{"compound": "cubic K6Li16Au7", "space_group": "Fm-3m, #225", "method": "r²SCAN", "bulk modulus K [GPa]": 23}